Computed values

* Au8Cu (I4/mmm), (001) surface, 5.9 Å film: HSE06 (remark: doubtful) density of states within about 0.2 eV of the Fermi level 0.280 states/eV per atom
* Rb2N3I (100) surface (P4/mbm, no. 127), t_film = 12.4 Å: MS1 ionization potential 5.29 eV
* Y2Sc3InN6 (Pmm2, no. 25), neutral Y-site vacancy (V_Y) (site 1 of 2), 24-atom host supercell: r2SCAN-L (remark: doubtful: the moment doesn't fit the electron count, so bands are partly filled on this k-mesh) net spin moment of the cell 2.385 μB, largest spin moment on one atom 0.281 μB
* Zn2SiO4 (I-42d, no. 122), Cu incorporated on the Si sublattice (Cu_Si), 1-in-4 replacement: vdW-DF-cx net spin moment of the cell 3 μB, largest spin moment on one atom 0.928 μB